Calculated properties

r2SCAN meta-GGA run on Zr (hcp) bicrystal with a (10-16) symmetric tilt boundary, rotation axis [1-210] (remark: r2SCAN puts another bulk phase lower) finished: largest cavity radius, center to nearest nucleus = 2.28 Å